We ran DFT (PBE) on NiAs-type manganese(II) selenide in P6_3/mmc (+1% biaxial strain parallel to (0001)) and found that its magnetization M is 0.00 μB/atom.
When VSnSe4 in P2/m (-3% uniaxial strain along [010]) is calculated with rVV10, the magnetization M is 0.00 μB/atom.
When MnZnC2O6 in R-3 is calculated with r2SCAN meta-GGA, the magnetization M is 0.50 μB/atom.
When Cu2CoAl in P-3m1 (uniaxial strain ∥ [0001]: +0.75%) is calculated with DFT (PBE), the magnetization M is 0.00 μB/atom.
When B2 FeCo in Pm-3m is calculated with DFT (PBE), the magnetization M is 2.26 μB/atom. Measurements on it find a saturation moment per atom of 2.4 μB (nearly complete atomic order).
We ran AM05 on RuNbO4 in Cmmm (+2.25% shear strain between [001] and [010]) and found that its magnetization M is 0.14 μB/atom.
When TaCrN2 in P3m1 is calculated with DFT (PBEsol), the magnetization M is 0.32 μB/atom.
When MnFe2Pt3Ni6 in Pmm2 is calculated with AM05, the magnetization M is 1.18 μB/atom.